Calculated properties

Within r²SCAN, FeAuBi3 in P21/m is found to have an average nearest-neighbor distance at the 9-coordinate Fe site of 2.775 angstrom.
Hf2GeSiO8 in C2/m was studied in GGA-PBEsol (remark: doubtful: two programs disagree under PBEsol), where its hole effective mass (harmonic mean over directions) equals 1.765 m0.